Computed values

With r²SCAN, we obtain for a substitutional chlorine impurity at the selenium site paired with an interstitial hydrogen atom in 2H-tungsten diselenide (2H polytype, at the measured lattice, charge 0, Cs symmetry, local vibrational mode: the 3rd highest of 3, a bend or wag of H across its bonds to W and Cl) a harmonic vibrational frequency of 657 cm⁻¹ and a harmonic vibrational frequency of the deuterated defect (H → D) of 475 cm⁻¹.
With r²SCAN+rVV10, we obtain for the band of the Hf-N stretch of N bonded to two C and Hf (one mode per cell) at the reacting site after the step (O)2Hf(NEtMe)2* + H2O → (O)2Hf(NEtMe)(OH)* + HNEtMe (earlier: Hf(NEtMe)4 binds at O-H and loses NEtMe as HNEtMe, then the grafted group loses NEtMe as HNEtMe to another O-H) on amorphous SiO2 with a surface OH density of 4.1 nm⁻² (1.5 nm² surface cell) (remark: such values missed their lab check in r2SCAN+rVV10; one small patch, and a learned potential made the glass; the product may have lower forms; less sure, as it couples to atoms that were held) a harmonic frequency of 583 cm⁻¹ and a harmonic wavenumber with deuterium substituted for hydrogen of 508 cm⁻¹.
Calculations on the band of the antisymmetric deformation of CH3 bonded to Si (6 modes per cell) at the reacting site before the step Cl* + SiMe3* → SiMe3Cl (earlier: SiMe3Cl dissociates at its bond to Cl) on bare Ir(111) (1.0 nm² cell) with r²SCAN+rVV10 (remark: such values missed their lab check in r2SCAN+rVV10) yield a mean harmonic wavenumber weighted by IR intensity of 1429 cm⁻¹ and a harmonic wavenumber with deuterium substituted for hydrogen of 1031 cm⁻¹.
With HSE06 at r²SCAN's lattice, we obtain for a substitutional aluminum impurity at the gallium site paired with the gallium vacancy in hexagonal gallium nitride (charge -1, C1 symmetry, local vibrational mode: the highest of 5, mainly a stretch of N-Al) a harmonic vibrational frequency of 836 cm⁻¹.
Calculations on a substitutional carbon impurity at the oxygen site paired with a substitutional scandium impurity at the hafnium site in HZO (Pc, No. 7) (polar orthorhombic phase, Hf and Zr in alternate (001) planes, charge +1, at a 3-fold site of O, C1 symmetry, local vibrational mode: the only one, mainly a stretch of O-C) with r²SCAN (remark: its lab check passed, but had no case like this; the structure may be metastable in r2SCAN; the ground state's spin is unsure) yield a harmonic vibrational frequency of 971 cm⁻¹, a harmonic vibrational frequency (96-site supercell, single k-point) of 975 cm⁻¹, a harmonic vibrational wavenumber after ¹²C → ¹³C isotopic substitution of the defect's C of 948 cm⁻¹ and a harmonic LVM frequency with one ¹⁶O located 1.43 Å from the defect C replaced by ¹⁸O of 952 cm⁻¹.
Calculations on a substitutional barium impurity at the hafnium site paired with a substitutional sulfur impurity at the oxygen site in m-hafnium oxide (charge +4, at a 3-fold site of O, C1 symmetry, local vibrational mode: the highest of 3, mainly a stretch of O-S) with HSE06 at r²SCAN's lattice (remark: its lab check passed, but had no case like this) yield a harmonic vibrational frequency of 985 cm⁻¹.
Calculations on the band of the rock of CH3 bonded to N (2 modes per cell) at the reacting site after the step NMe2* → NMe* + CH3* (earlier: NMe2 is adsorbed alone) on Mo(110) with no preadsorbed species (1.1 nm² surface cell) with rev-vdW-DF2 (remark: such values missed their lab check in r2SCAN+rVV10; the product may have lower forms) yield a mean harmonic wavenumber weighted by IR intensity of 1070 cm⁻¹.
With rev-vdW-DF2, we obtain for the band of the symmetric C-H stretch of CH3 bonded to Si (one mode per cell) at the reacting site after the step SiH3CH3(g) → SiH3* + CH3* (at the two atoms of one dimer (bare Si and bare Ge)) on (001) face of silicon (2×1 structure, rest of the surface covered with H) (2.4 nm² surface cell) (remark: the product may have lower forms) a harmonic frequency of 2925 cm⁻¹.
Calculations on a substitutional niobium impurity at the molybdenum site paired with a substitutional oxygen impurity at the sulfur site in 2H-molybdenum disulfide (P63/mmc, No. 194) (2H polytype, at the measured lattice, charge -1, Cs symmetry, local vibrational mode: the highest of 4) with RPBE yield a harmonic vibrational frequency of 529 cm⁻¹.
Calculations on a substitutional nitrogen impurity at the oxygen site paired with the yttrium vacancy in cubic yttrium oxide (charge +1, C1 symmetry, further mode above the host's phonon bands: the 2nd highest of 2 calculated, largest on an O with 3 Y as neighbours) with r²SCAN (remark: the defect has a further local mode, which wasn't calculated) yield a harmonic vibrational frequency of 648 cm⁻¹.
With rev-vdW-DF2, we obtain for the band of the Si-O stretch of O bonded to Si and two Zr (mixed with the skeletal bend at Si bonded to three C and O; one mode per cell) at the reacting site after the step SiMe3(NMe2) → SiMe3* + NMe2* on clean (-111) facet of m-ZrO2 (1.3 nm² surface cell) (remark: such values missed their lab check in r2SCAN+rVV10; the product may have lower forms) a harmonic frequency of 866 cm⁻¹.
Calculations on C on La's site in hexagonal La2O3 (P-3m1) (charge +1, at a 4-fold site of O, 4-fold site of O and a 4-fold site of O, C1 symmetry, local vibrational mode: the 2nd highest of 6) with r²SCAN (remark: its lab check passed, but had no case like this; the structure may be metastable in r2SCAN) yield a harmonic vibrational frequency of 1325 cm⁻¹, a harmonic vibrational wavenumber after ¹²C → ¹³C isotopic substitution of the defect's C of 1286 cm⁻¹ and a harmonic LVM frequency with one ¹⁶O located 1.31 Å from the defect C replaced by ¹⁸O of 1315 cm⁻¹.
Calculations on Al on Ge's site next to interstitial O in diamond-cubic Ge (Fd-3m) (at the measured lattice, charge -1, Cs symmetry, local vibrational mode: the highest of 4, shared by the defect's Al and O) with PBEsol yield a harmonic vibrational frequency (64-site supercell, single k-point) of 891 cm⁻¹.
Calculations on a substitutional sulfur impurity at the carbon site paired with a silicon antisite on the carbon site in 4H-silicon carbide (P63mc, No. 186) (4H polytype, charge 0, C1 symmetry, local vibrational mode: the 3rd highest of 3, in a phonon gap) with r²SCAN (remark: its lab check passed, but had no case like this) yield a harmonic vibrational frequency of 653 cm⁻¹ and a harmonic LVM frequency ω with ³⁰Si instead of ²⁸Si as the defect Si atom of 645 cm⁻¹.
With rev-vdW-DF2, we obtain for the band of the bend of OH bonded to Ga and In (the lower in wavenumber of 2 such; one mode per cell) at the reacting site after the step O-H* + TiCl4 → O-TiCl3* + HCl on amorphous InGaZnO4 with a surface OH density of 6.9 nm⁻² (1.2 nm² surface cell) (remark: such values missed their lab check in r2SCAN+rVV10; one small patch, and a learned potential made the glass; the product may have lower forms) a harmonic frequency of 583 cm⁻¹.
With rev-vdW-DF2, we obtain for the band of the antisymmetric In-C stretch of CH3 bonded to In (one mode per cell) at the reacting site after the step InMe3 → InMe2* + Me* on Ru(0001) with no preadsorbed species (1.0 nm² surface cell) (remark: such values missed their lab check in r2SCAN+rVV10; the product may have lower forms) a harmonic frequency of 445 cm⁻¹.
Calculations on the band of the bend of OH bonded to Si (mixed with the antisymmetric Si-N stretch of NH bonded to two Si; Si-O stretch of OH bonded to Si; the higher in wavenumber of 2 such; one mode per cell) at the reacting site after the step O-H* + HfCl4 → O-HfCl3* + HCl on β-Si3N4(0001) with OH and NH coverages of 6.0 and 6.0 nm⁻² (1.5 nm² surface cell) with HSE06-D3(BJ) (remark: such values missed their lab check in r2SCAN+rVV10; the product may have lower forms) yield a harmonic frequency of 982 cm⁻¹.
Calculations on a substitutional yttrium impurity at the aluminum site paired with interstitial nitrogen in 2H-aluminum nitride (charge +3, C1 symmetry, local vibrational mode: the highest of 2, mainly a stretch of N-N) with PBEsol at r²SCAN's lattice (remark: the structure may be metastable in r2SCAN) yield a harmonic vibrational frequency of 1485 cm⁻¹.
With r²SCAN, we obtain for a substitutional silver impurity at the zinc site paired with a substitutional aluminum impurity at the zinc site in wurtzite zinc oxide (P63mc, No. 186) (charge 0, C1 symmetry, local vibrational mode: the 4th highest of 8, mostly of atoms other than the defect's Al) (remark: its lab check passed, but had no case like this) a harmonic vibrational frequency of 663 cm⁻¹.
Calculations on a substitutional boron impurity at the germanium site paired with the silicon vacancy in zinc-blende SiGe (an ordered alloy, charge 0, C3v symmetry, local vibrational mode: the 2nd highest of 3, in a phonon gap) with RPBE at r²SCAN's lattice (remark: its lab check passed, but had no case like this; may depend on the cell's size and k-points) yield a harmonic vibrational frequency of 275 cm⁻¹.
Calculations on the band of the S-H stretch of weakly hydrogen-bonded SH2 bonded to Zn (one mode per cell) at the reacting site after the step S-H* + HfCl4 → S-HfCl3* + HCl on zinc-blende ZnS(110) with 1 ML of H2S (one per surface Zn), one-third dissociated into SH and H (1.2 nm² surface cell) with PBEsol (remark: the product may have lower forms) yield a harmonic frequency of 2159 cm⁻¹.
Calculations on the band of the rock of CH2 bonded to C and Rh (one mode per cell) at the reacting site after the step ZnEt2 → ZnEt* + Et* on Rh(111) with no preadsorbed species (1.0 nm² surface cell) with PBEsol (remark: such values missed their lab check in r2SCAN+rVV10; the product may have lower forms) yield a harmonic frequency of 563 cm⁻¹.